formula; symmetry; system; functional; remark; result; experiment
In3P2Sb(100) surface; I-4m2, No. 119; 4.3 Å film; PBEsol; -; ionization energy 4.7 eV; -
SnGeSb2Te5; Cm, No. 8; -; PBE; doubtful: it includes the strain energy of another functional's geometry; formation energy from the elements -0.1 eV atom⁻¹; -
Li2Mg4PtNi; R-3m, No. 166; neutral Pt-on-Mg antisite defect (next to 4 Li, 1 Ni and 3 Pt), 32-atom cell; LDA; -; D(E) averaged from about 0.4 eV below to about 0.4 eV above EF 0.410 states/eV per atom; -
PdNiSi2; P21/m, No. 11; -; SevenNet-l3i5 (machine-learned potential); -; lowest q = 0 optical phonon frequency ν_opt (minus sign if imaginary) 93.53 1/cm; -
1T-HfS2; -; 2D slab, 2 layers; optB88-vdW; -; calculated smallest direct gap 2.032 eV; -
delafossite CuInO2; R-3m; Mg substituting for In, 1 in 7; PBE; -; "unit-cell edge length a 3.320 Å; c lattice constant 17.50 Å; ⟨d⟩ from the doped site to its 6 NNs 2.144 Å; change in average atomic volume -2.445 %"; -
Ta3CN2; Cm, No. 8; P incorporated on the N sublattice (site 1 of 2), 1 in 12; PBEsol; -; substitutional energy 2.8 eV; -
3R-WS2; -; -; HSE06@PBE; -; calculated smallest direct gap 2.459 eV; smallest direct gap = 2.06 eV (3R, 77 K, A exciton transition energy, exciton binding not added)
LiSbSe2(010) surface; P21/m, No. 11; 11.5 Å film; HSE06@PBE; -; electron affinity 4.3 eV; -
YSc2N3; Immm, No. 71; -; MACE-MPA-0+D3(BJ) (machine-learned potential); without LO-TO splitting; top zone-centre optical mode 557 1/cm; -
MgCd2ZnHg2O6; Cm, No. 8; -; PBEsol; -; volume per atom 15 Å^3/atom; -
InGaS3; R3c, No. 161; -; PET-OMat-S (machine-learned potential); -; "C44 8.02 GPa; ν_VRH 0.379; longitudinal wave velocity of the polycrystalline aggregate 4.503 km/s; transverse sound velocity vt of the polycrystalline aggregate 1.991 km/s; Debye temperature from elastic wave velocities 243.2 K"; -